Computed values

At the DFT-r2SCAN level, O7 Rb2 Ti3 (P2$_1$/m) shows a conduction-band effective mass along b of 1.7 m_0 and an electron effective mass at 4° from the a axis of 30 m_0.